Within r2SCAN+rVV10, BaTa$_2$WSe$_6$ [P6$_3$22] is found to have a modulus of rigidity of 35 GPa and a tensile modulus of 88 GPa. Within PBE, Er$_3$Ir$_{11}$B$_4$ [P6/mmm] is found to have a ΔH$_f$ of -0.6 eV per atom. NaMnVF$_6$ [P4$_2$nm] was studied in r2SCAN+U, where its degree of spin polarisation of a current flowing in the best direction equals 0.0 %, its max. AM spin splitting equals 0.00 eV, its average altermagnetic spin splitting equals 0.000 eV and its energy of the lowest non-altermagnetic order relative to the lowest altermagnetic order equals -0.3 meV per magnetic atom. AlSeCl$_7$ [R3m] was studied in r2SCAN+rVV10, where its mass per unit volume equals 2.18 g/cm³, its E$_{hull}$ (compound itself excluded from the hull) equals 23 meV/atom and its cohesive energy equals 2.83 eV per atom. LaHf$_2$Zn$_9$ [R-3m] was studied in r²SCAN, where its largest local moment equals 0.44 μ_B, its magnetic polarization J equals 0.11 T, its magnitude of the spin polarisation P at the Fermi energy equals 17 % and its energy by which FM order is favored over the best competing order equals 10 meV per magnetic atom. BaPa2TiN5 [Immm] was studied in HSE06, where its mass per unit volume equals 9.19 g/cm³. GdThPd$_2$ [Amm2] was studied in r²SCAN, where its magnetic moment per atom equals 1.9 μB/atom. Within r²SCAN, CaNi$_4$Mn$_3$O$_8$ [R-3m] is found to have a ΔH$_f$ of -1.7 eV per atom. Within r2SCAN+rVV10, TlFe$_3$S$_3$ [P-3] is found to have a largest local moment of 3.06 μ_B, a magnetic polarization J of 0.00 T and an energy by which FM order is favored over the best competing order of -186 meV per magnetic atom. The (01-12) surface of Pd2Al2Si [P-3m1] was studied in r²SCAN, where its work function Φ equals 4.8 eV. Within r²SCAN, ThCr2Si2-type TlCo$_2$Se$_2$ [I4/mmm] is found to have a ΔH$_f$ of -0.3 eV per atom. AgBaSmSe$_3$ [Cmcm] was studied in PBE, where its ΔH$_f$ equals -1.6 eV per atom.